[transition-state theory on r²SCAN+rVV10] bare TiN(100) slab, reaction MoCl5 → MoCl4* + Cl* at a full inhibitor layer of acetone (bound by acetone → C3H5O* + ½ H2; 3.4 per nm²), less one molecule per cell,, 1.78 nm² cell, gas at 10 Pa (remark: not checked against measurements; from a constrained structure, not a true saddle; the product can fall back, so it assumes a further step that takes 1 s; with estimated vibrations): log10 of the site-normalized net reaction rate in s⁻¹ at 250 °C, with competing channels neglected = -8.3, log10 of the site-normalized net reaction rate in s⁻¹ at 400 °C, with competing channels neglected = -6.3, log10 of the site-normalized net reaction rate in s⁻¹ at 550 °C, with competing channels neglected = -5.1
[transition-state theory on optB88-vdW//r²SCAN+rVV10] bare Ru(0001), dimethylbis(methylcyclopentadienyl)hafnium adsorbed on a full inhibitor layer of aniline (bound by aniline → C6H6N* + ½ H2; 1.9 per nm²), 1.57 nm² cell, gas at 10 Pa (remark: not checked against measurements; with estimated vibrations): log10 θ_eq of the intact molecule at 250 °C, neglecting reactions = -4.6
[HSE06-D3(BJ)//r²SCAN+rVV10] (101)-oriented α-cristobalite SiO₂ with single ≡Si–OH groups at a surface concentration of 4.9 nm⁻², reaction O-H* + Ru(PhEt)(Et-chd) → O-Ru(Et-chd)(PhEt·H)* (Ru(PhEt)(Et-chd) = (1-ethyl-1,4-cyclohexadiene)(ethylbenzene)ruthenium), 1.63 nm² cell (remark: not checked against measurements): ΔE_r for forming the adsorbed products from the non-interacting reactants, with the surface annealed = -0.23 eV
[ωB97M-V//r²SCAN+rVV10] aminated (001) facet of monoclinic HfO₂ with bridge sites occupied by NH₂ at 3.8 groups/nm² and OH at 3.8 groups/nm², reaction N-H* + HfCl4 → N-HfCl3* + HCl at a full inhibitor layer of butanethiol (bound by BuSH + NH2* → C4H9S* + NH3; 3.8 per nm²), less one molecule per cell,, 1.06 nm² cell (remark: not checked against measurements; an unconfirmed saddle; the slab has a lower form): energy of the transition state with respect to the separated reactants = -0.06 eV, barrier height measured from the adsorbed state = 2.32 eV, change in transition-state energy due to the inhibitor (inhibited − uninhibited, most favorable site on each) = 1.01 eV
[transition-state theory on optB88-vdW//r²SCAN+rVV10] clean (111) surface of copper, reaction SiH(NMe2)3 → Si(NMe2)3* + H* (SiH(NMe2)3 = tris(dimethylamino)silane) at a full inhibitor layer of butanethiol (bound by BuSH → C4H9S* + ½ H2; 6.1 per nm²), less one molecule per cell,, 1.48 nm² cell, gas at 10 Pa (remark: not checked against measurements; a surface atom is drawn up, over an unknown barrier; from a constrained structure, not a true saddle; with estimated vibrations): Arrhenius activation energy of the reaction from the adsorbed state at 250 °C = 3.08 eV, log10(k/s⁻¹) from the adsorbed state at 250 °C = -17.6, log10 γ (γ = reaction probability per collision) at 250 °C = -30.1
[r²SCAN+rVV10] clean (110) surface of tungsten, HfCl4 adsorbed on a full inhibitor layer of aniline (bound by aniline → C6H6N* + ½ H2; 2.7 per nm²), 1.48 nm² cell (remark: not checked against measurements): molecular adsorption energy (negative if bound) = -0.76 eV